- W3S5Te, 2D sheet, +1.5% biaxial strain in its plane: PBEsol calculated Eg (direct) 1.621 eV